Computed values

Crystal & System & Functional & Zr-N distance (bond to the leaving group) [Å] & Magnitude of the imaginary frequency [cm-1] \\
\hline
second transition state in the aqueous cleavage of the Zr-N bond of ZrF3-NH2 (a cluster model of the oxidised surface of a nitride of Zr) by H2O2 (keeping its O-O bond) & 3 further explicit waters, etchant at 1 mol/L, a path on which the metal first binds the new group; at this point: 3 H transfers & B3LYP-D4/C-PCM & 2.395 & 631 \\